First-principles data

formula & space group & case & theory & remark & result \\
\hline
gas-phase reaction Rh(allyl)(C2H4)2 + NH3 → Rh(NH2)(C2H4)2 + propene & - & - & ωB97M-V//PBE0-D3(BJ) & not checked against measurements & ΔH_298K for the reaction 108.1 kJ mol⁻¹; Gibbs free energy of reaction at 298 K and 1 bar 96 kJ mol⁻¹; Gibbs free energy of reaction at 500 K and 1 bar 88 kJ mol⁻¹; Gibbs free energy of reaction at 700 K and 1 bar 80 kJ mol⁻¹ \\
Ir(211) slab with a SiH adsorbate layer & - & 1.09 nm² surface supercell & rev-vdW-DF2 & - & work function at an adsorbate density of 0.9 nm⁻² 5.45 eV; Bader net charge per adsorbed species (mean) at 0.9/nm² 0.89 e; work function at an adsorbate density of 3.7 nm⁻² 5.18 eV; Bader net charge per adsorbed species (mean) at 3.7/nm² 0.90 e; work function at an adsorbate density of 5.5 nm⁻² 4.84 eV; Bader net charge per adsorbed species (mean) at 5.5/nm² 0.95 e \\
clean amorphous InGaZnO₄ & - & surface Ga atom (bonded to 3 O; 1.3 Å below the adsorbate-free surface's top heavy atom) beside reacted AlMe2Cl (split into CH3AlCl (on O) and CH3 (on O)), θ = 0.86 nm⁻² & PBEsol ΔSCF on r2SCAN+rVV10 geometries & its lab check passed, but had no case like this; one small patch, and a learned potential made the glass; its calibration, in a metal, may not carry over; other products may be lower & Ga 2p3/2 XPS binding energy referred to the vacuum level of the surface before adsorption and calibrated to a single measured peak 1123.25 eV \\
VN (vanadium nitride) & P6̄m2 & vacancy-assisted ruthenium migration, at a N lattice site with a paired N vacancy, rich limits bounded by the pure elements or by spontaneously forming vacancies, no competing compounds included & optB86b-vdW on r2SCAN geometries & the same calculation in r2SCAN missed its lab check; an upper bound; a lower path may be missing; diffusion in real samples may be far faster & diffusion activation energy at the equilibrium vacancy concentration under V-rich conditions 3.24 eV; diffusion activation energy at the equilibrium vacancy concentration under N-rich conditions 5.98 eV \\
gas-phase dissociation InEt2(hmds)⁻ → InEt2⁻ + hmds & - & hmds: bis(trimethylsilyl)amido & ωB97M-V//ωB97X-D3(BJ) & not checked against measurements & dissociation energy at 0 K 3.08 eV \\
Sb in place of one Rh atom 2.2 Å below the Rh(111) surface & - & - & BEEF-vdW on rescaled rev-vdW-DF2 geometries & the same calculation in rev-vdW-DF2 missed its lab check on pure metals & substitutional incorporation energy (Sb source: gaseous SbH₃ minus 3/2 H₂, Rh sink: crystalline Rh) -1.99 eV; segregation energy E_seg with respect to the same type of site at a depth of 4.3 Å (negative if this site is favoured) -0.22 eV \\
Al(CH₃)₂Cl₂ adsorbed on the Al-terminated RuAl(100) surface & - & - & rev-vdW-DF2 & - & shortest Al(adsorbate)–Al(surface) bond length 2.60 Å; nearest-neighbour Al_ads–Ru_surf distance 2.62 Å; nearest-neighbour C_ads–Al_surf distance 2.27 Å; nearest-neighbour Cl_ads–Al_surf distance 2.34 Å; maximum Al-C bond length within the adsorbate 2.15 Å; maximum Al-Cl bond length within the adsorbate 2.47 Å \\
beta-silicon nitride & - & zinc-on-silicon substitution, charge -1, spin 1/2, about Cs symmetry, nucleus: Zn with 4 N at 1.91 to 1.99 Å, part of the defect, 1.99 Å from the atom with the most spin & HSE06 & - & zinc-67 nuclear quadrupole coupling constant (NQCC) 16.1 MHz; electric field gradient asymmetry parameter 0.09; Voronoi spin population of the atom 0.007 electrons; atomic s spin population ρ_s (PAW sphere) -0.003 electrons; p-projected spin magnetization within the atom's PAW sphere -0.007 electrons; integrated d spin density inside the atomic PAW sphere 0.017 electrons \\